Computed values

compound  symmetry  case  theory  result
TiSi4C5  I-4  +3.6% biaxial strain in the (001) plane  GFN1-xTB (tight binding)  volume 11.7 Å³ per atom
AlGa3P2Sb2  P3m1  -  PET-MAD-S 1.6 (machine-learned potential)  incompressibility 62 GPa